Simulation summary

r2SCAN+rVV10 predicts that Ag2TeSe2 (C2/m) has a net magnetic moment μ of 0.00 μB per atom. DFT-LDA predicts that BaCuSn2 (Cmcm) has a net magnetic moment μ of 0.00 μB per atom. r2SCAN+rVV10 predicts that Nd3Au3Bi4 (I-43d) (remark: 4f moments left out) has a net magnetic moment μ of 0.00 μB per atom. r2SCAN meta-GGA gives YSc2Zn9 (R-3m) a net magnetic moment μ of 0.00 μB per atom. r2SCAN+rVV10 predicts that SrZn2P2 (P-3m1) has a net magnetic moment μ of 0.00 μB per atom. r2SCANh predicts that Ba(SCN)Cl (P21/m) has a net magnetic moment μ of 0.00 μB per atom. DFT (PBEsol) predicts that alpha-WB has a net magnetic moment μ of 0.00 μB per atom. r2SCAN+rVV10 gives Mo2C (P-31m) a net magnetic moment μ of 0.00 μB per atom. r2SCANh predicts that Al2BP3O12 (P63/m) has a net magnetic moment μ of 0.00 μB per atom. r2SCAN meta-GGA predicts that Mg2HgZnS4 (I-42m) has a net magnetic moment μ of 0.00 μB per atom. r2SCAN meta-GGA gives Mg2InGe2 (P4/mbm) a net magnetic moment μ of 0.00 μB per atom. r2SCAN meta-GGA gives Mn5Ge (Cmmm) (remark: the magnetic order is undecided) a net magnetic moment μ of 0.40 μB per atom.